RPBE on rescaled r2SCAN geometries predicts that F at a vacancy trap on the Au sublattice of AuAl2 in Fm-3m, no. 225 (F next to 2 Al, including the vacancy's formation, F taken from F2 gas, removed Au referred to the pure element) (remark: not checked against measurements) has a heat of solution without zero-point correction of -0.50 eV and a ZPE-corrected solution energy (ZPE from r2SCAN) of -0.48 eV.
HSE06 predicts that a pair made of a vacant N site and antisite Si on the N sublattice in beta-Si3N4 (charge +1, spin 1/2, on the N site with 3 Si at a mean 1.73 Å and the N site with 3 Si at a mean 1.74 Å, about C1 symmetry, nucleus: Si with 4 N at 1.72 to 1.74 Å, 5.93 Å from the atom with the most spin) (remark: the isotropic part lacks core polarization) has a Fermi-contact hyperfine coupling a for silicon-29 of -22.1 MHz and an axial component b of the ²⁹Si hyperfine tensor (A∥ = a + 2b) of -1.91 MHz.
r²SCAN predicts that a Ga atom (bonded to 6 O; to 5 O without the defect; 3.56 Å from the defect) at interstitial H (charge -1; as H on metal; nearest metals Ga at 1.5 Å, Ga at 2.0 Å, Ga at 3.2 Å, Zn at 3.3 Å and Ga at 3.6 Å) in amorphous Ga-Zn oxide (Ga:Zn = 5:1) (remark: such values missed their lab check; a learned potential made the glass; usually not the lowest form at this charge; includes a lasting rearrangement of the glass) has a C_Q (e²qQ/h) of ⁷¹Ga of 18.5 MHz and an EFG asymmetry parameter η of 0.71.
ωB97M-V/SMD//B3LYP-D4 predicts that HF-assisted hydrolysis of the Si–O bond in the SiO2 cluster model Si(OH)3-OSi(OH)3 in aqueous solution (3 further explicit waters, etchant at 1 mol/L, associative path) (remark: this method missed its lab check) has a Gibbs free energy barrier at 25 °C (largest rise from the reactants or any preceding minimum) of 90.3 kJ mol⁻¹, a per-bond log10 TST rate (rate in s⁻¹) for 1 M etchant at T = 25 °C of -3.0 and a log k2 (Eyring, per bond, k2 in M⁻¹ s⁻¹, 25 °C, infinite dilution) of -3.0.